Within LDA, hexagonal ordered Hg0.5Zn0.5Se [P6_3mc, no. 186] (remark: without LO-TO splitting) is found to have a highest zone-center phonon of 236 cm⁻¹.
monoclinic XeC2O4F2 [C2/m, no. 12] ((100) plane strained biaxially by -1.5%) was studied in r2SCAN+D3(BJ), where its energy relative to the unstrained cell equals 0.823 meV/atom and its mean in-plane stress, positive in tension equals -0.231 GPa.